Simulation summary

compound & symmetry & method & result \\
\hline
Pd$_6$Sn$_2$Ge & #189 & r2SCAN meta-GGA & ħω_p 4.78 eV; rms Fermi velocity ⟨v_F²⟩^(1/2) 8.49 ×10⁵ m/s; λ × ρ$_0$ 18.7 ×10⁻¹⁶ Ω m²; lowest free-carrier plasma energy 4.52 eV; highest plasma frequency ω$_p$ in any direction 5.26 eV; ρ × λ (best axis) 15.4 ×10⁻¹⁶ Ω m² \\
Ca8In2Ge & C2/m & r2SCAN meta-GGA & ħω_p 1.88 eV; rms Fermi velocity ⟨v_F²⟩^(1/2) 3.38 ×10⁵ m/s; λ × ρ$_0$ 50.0 ×10⁻¹⁶ Ω m²; lowest free-carrier plasma energy 1.71 eV; highest plasma frequency ω$_p$ in any direction 1.99 eV; ρ × λ (best axis) 44.3 ×10⁻¹⁶ Ω m² \\
ThSc$_2$ & #166 & r2SCAN meta-GGA & ħω_p 4.32 eV; rms Fermi velocity ⟨v_F²⟩^(1/2) 3.72 ×10⁵ m/s; λ × ρ$_0$ 10.6 ×10⁻¹⁶ Ω m²; lowest free-carrier plasma energy 3.47 eV; highest plasma frequency ω$_p$ in any direction 4.69 eV; ρ × λ (best axis) 9.33 ×10⁻¹⁶ Ω m² \\
HfTi$_6$Sn$_4$ & #166 & r2SCAN meta-GGA & ħω_p 1.80 eV; rms Fermi velocity ⟨v_F²⟩^(1/2) 1.99 ×10⁵ m/s; λ × ρ$_0$ 34.2 ×10⁻¹⁶ Ω m²; lowest free-carrier plasma energy 0.89 eV; highest plasma frequency ω$_p$ in any direction 2.12 eV; ρ × λ (best axis) 26.0 ×10⁻¹⁶ Ω m² \\
Sr3LaNi2O8 & Amm2 & r2SCAN+U & ħω_p 2.39 eV; rms Fermi velocity ⟨v_F²⟩^(1/2) 6.41 ×10⁵ m/s; λ × ρ$_0$ 57.7 ×10⁻¹⁶ Ω m²; lowest free-carrier plasma energy 0.44 eV; highest plasma frequency ω$_p$ in any direction 2.95 eV; ρ × λ (best axis) 38.0 ×10⁻¹⁶ Ω m² \\
K$_2$SrAcO$_4$ & #10 & r2SCAN meta-GGA & ħω_p 0.61 eV; rms Fermi velocity ⟨v_F²⟩^(1/2) 0.81 ×10⁵ m/s; λ × ρ$_0$ 118 ×10⁻¹⁶ Ω m²; lowest free-carrier plasma energy 0.42 eV; highest plasma frequency ω$_p$ in any direction 0.74 eV; ρ × λ (best axis) 85.7 ×10⁻¹⁶ Ω m² \\
Ca$_2$Mg$_3$Zn$_4$ & #12 & r2SCAN meta-GGA & ħω_p 5.08 eV; rms Fermi velocity ⟨v_F²⟩^(1/2) 6.70 ×10⁵ m/s; λ × ρ$_0$ 13.7 ×10⁻¹⁶ Ω m²; lowest free-carrier plasma energy 4.54 eV; highest plasma frequency ω$_p$ in any direction 5.70 eV; ρ × λ (best axis) 11.5 ×10⁻¹⁶ Ω m² \\
Zr$_3$Hg & #223 & r2SCAN meta-GGA & ħω_p 3.46 eV; rms Fermi velocity ⟨v_F²⟩^(1/2) 3.74 ×10⁵ m/s; λ × ρ$_0$ 16.5 ×10⁻¹⁶ Ω m² \\